Simulation summary

According to SCAN, a Sr_Ca center in a sheet of calcium hydride iodide (CaHI) (25% Sr) has an EA of 2.53 eV.
At the MEAM (force field) level, a Cu3Ni(100) slab (I4/mmm) (7.1 Å film) shows a surface energy of 1.46 J m⁻².
At the DFT (PBEsol) level, a Nb_Ag center (5-fold site) in Ag6SiSO8 (I41/amd) (1 in 12) shows a substitutional energy of -2.09 eV.
According to MACE-MPA-0 (machine-learned potential), the (110) surface of Sc4ZrPd5 (P4/mmm) (4.6 Å film) has a surface energy of 1.08 J m⁻².